DFT results

formula	space group	case	theory	result
Cs2SbH	I4mm, tetragonal	-	r2SCAN+rVV10	volume 46.6 Å³/atom
FePd2Al3	P-3m1, trigonal	-	DFT-r2SCAN	formation energy per atom -0.66 eV per atom
CsEu2F7	Fd-3m, cubic	-	DFT-HSE06	calculated energy band gap 5.15 eV
Sr2RuO5	C2	-	DFT-r2SCAN	formation energy per atom -2.18 eV per atom
BaCu3Ga5	P4/mbm, tetragonal	-	DFT-r2SCAN	density ρ 7.00 g/cm³; E_hull (compound itself excluded from the hull) 79 meV/atom; energy of cohesion 3.35 eV per atom; DOS at the Fermi level 0.34 per eV per atom
Na2CuSiO4	P42/m	-	r2SCAN+U	volume 12.4 Å³/atom
Ca2CuNiN2	P42/mnm, tetragonal	-	DFT-PBEsol	volume 14.6 Å³/atom
BiNi2ScO6	R3	-	r2SCAN+U	volume 11.4 Å³/atom
GdFe5Al4(110) slab	Pmmm, orthorhombic	-	DFT-r2SCAN	WF 3.99 eV
HfFeRh2	I4/mmm, tetragonal	-	DFT-r2SCAN	volume 15.2 Å³/atom
NiPd2O5	P-1, triclinic	-	r2SCAN+U	formation energy per atom -0.72 eV per atom
Mn4GaGe(001) slab	P4/nmm, tetragonal	-	DFT-r2SCAN	γ_surf 1.51 J m-2
U2Re3Si	P63/mmc, hexagonal	-	DFT-r2SCAN	calculated energy band gap 0.00 eV
caesium selenide (Cs2Se)	P42/mnm, tetragonal	-	DFT-HSE06	calculated energy band gap 1.81 eV
TiIrO4	Pc, monoclinic	-	DFT-r2SCAN	largest atom-resolved magnetic moment 0.26 Bohr magnetons; μ0M 0.00 T; energy change from FM to the most stable non-FM ordering -18 meV per magnetic atom
Ru4C	P2/m, monoclinic	-	DFT-r2SCAN	calculated energy band gap 0.00 eV
AgBiHg4S3	P-43m, cubic	-	r2SCAN+rVV10	magnetization M 0.00 μB/atom
MgVCr2C2	P63/mmc, hexagonal	-	DFT-r2SCAN	shear modulus μ 103 GPa; Young's modulus E 247 GPa
Ag2MnCO2F6	P-1, triclinic	start: HSE06	derived from spin-polarised G0W0@HSE06	band gap increase from HSE06 to G0W0 2.64 eV
HfNb2C3	P63mc, hexagonal	without spin polarization	DFT-r2SCAN	bulk modulus B 289 GPa
NaCuNi3O8	R-3m, rhombohedral	-	r2SCAN+U	volume 11.9 Å³/atom
FeVO3	R3c	-	r2SCAN+U	bulk modulus B 219 GPa
CrPS4	C2/m	-	r2SCAN+rVV10	net magnetisation per magnetic atom with non-collinear spins allowed 0.00 Bohr magnetons
Ca2CoO4	Fddd, orthorhombic	-	DFT-r2SCAN	volume 14.0 Å³/atom